Rb2TcCl2Br4 (I4/mmm); LDA; formation enthalpy: -1.53 eV/atom
AgCoF4 (Cmmm); HSE06 (remark: not the ground state); formation enthalpy: -1.91 eV/atom
Ta3V3FeIr (R3); AM05 (remark: doubtful: it includes the strain energy of another functional's geometry); formation enthalpy: -0.28 eV/atom
Pd2Te (I4/mmm); rev-vdW-DF2 (remark: doubtful: it includes the strain energy of another functional's geometry); formation enthalpy: -0.24 eV/atom
Cd2Ge2P3As (C2); GAM; formation enthalpy: -0.02 eV/atom
Nb4CoPt3Ge4 (Pm); SevenNet-l3i5 (machine-learned potential); formation enthalpy: -0.54 eV/atom
La2Ni2Ga (C2/c); PET-OMat-S (machine-learned potential); formation enthalpy: -0.48 eV/atom
Rb2AgRhCl6 (P-3m1); HSE06; formation enthalpy: -1.34 eV/atom